Calculated properties

the gas-phase dissociative electron attachment e⁻ + Zn(iPr) → Zn + iPr⁻ by CCSD(T)//ωB97X-D3(BJ) (remark: not checked against measurements) → 0 K thermochemical limit for the reaction 0.65 eV
gas-phase EI fragmentation GaCl$_{2}$(OSiH$_{3}$) + e⁻ → [GaCl(OSiH$_{3}$)]⁺ + Cl + 2e⁻ by r2SCAN-D4//ωB97X-D3(BJ) (remark: not checked against measurements) → 0 K thermochemical limit for the reaction 12.10 eV
the gas-phase ion-pair formation e⁻ + RuCl2(OH) → RuCl2⁺ + OH⁻ + e⁻ by CCSD(T)//ωB97X-D3(BJ) (remark: not checked against measurements; a ground state's spin is unsure) → 0 K thermochemical limit for the reaction 10.46 eV
gas-phase dissociative electron attachment e⁻ + SnMe2(NH2) → SnMe2 + NH2⁻ by ωB97M-V//ωB97X-D3(BJ) (remark: not checked against measurements) → 0 K thermochemical limit for the reaction 1.43 eV
gas-phase dissociative electron attachment e⁻ + HfMe → Hf + CH3⁻ by CCSD(T)//ωB97X-D3(BJ) (remark: not checked against measurements; an atom's spin-orbit lowering may be too small) → 0 K thermochemical limit for the reaction 2.91 eV
gas-phase dissociative ionization e⁻ + GaMe3(C2H4) → GaMe3⁺ + C2H4 + 2 e⁻ by ωB97M-V//ωB97X-D3(BJ) (remark: not checked against measurements) → 0 K thermochemical limit for the reaction 8.79 eV
gas-phase reaction e + GaHCl$_{2}$ → GaCl$_{2}$ + H⁺ + 2e by r2SCAN-D4//ωB97X-D3(BJ) (remark: not checked against measurements) → 0 K thermochemical limit for the reaction 16.77 eV
gas-phase ion-pair formation e⁻ + Et2S → CH3CH2S⁻ + C2H5⁺ + e⁻, parent molecule: diethyl sulfide by r2SCAN-D4//ωB97X-D3(BJ) (remark: not checked against measurements) → 0 K thermochemical limit for the reaction 9.26 eV
gas-phase dissociative electron attachment e⁻ + ZrCl3(OPh) → ZrCl3⁻ + OPh by r2SCAN-D4//ωB97X-D3(BJ) (remark: not checked against measurements; a ground state's spin is unsure) → 0 K thermochemical limit for the reaction 2.81 eV
Ir(PH$_{3}$)⁻ + CO channel of dissociative attachment to Ir(CO)(PH$_{3}$) in the gas phase by r2SCAN-D4//ωB97X-D3(BJ) (remark: not checked against measurements; a ground state's spin is unsure) → 0 K thermochemical limit for the reaction 1.90 eV
gas-phase ion-pair formation e⁻ + triaz → (CH3)2CHNNN⁻ + iPr⁺ + e⁻, parent molecule: the neutral radical of the 1,3-diisopropyltriazenido ligand by B2GP-PLYP-D3(BJ)//ωB97X-D3(BJ) (remark: not checked against measurements) → 0 K thermochemical limit for the reaction 7.75 eV
the gas-phase dissociative electron attachment e⁻ + InOCl → InCl + O⁻ by PBE0-D3(BJ)//ωB97X-D3(BJ) (remark: not checked against measurements) → 0 K thermochemical limit for the reaction 0.70 eV